[one-shot HSE06 on r2SCAN+rVV10 orbitals and geometries] free-standing (001) slab of monoclinic (P21/c) Hf0.5Zr0.5O2 with 6 cation layers, planes alternating Hf and Zr, 2×1 in-plane supercell, unpassivated, 1 Mg substituting Hf plus 1 O vacancy per 53 Å² surface cell, dopants mid-film (remark: not checked against measurements): solution energy (taking up rock-salt MgO and giving off monoclinic HfO2) = 1.402 eV per Mg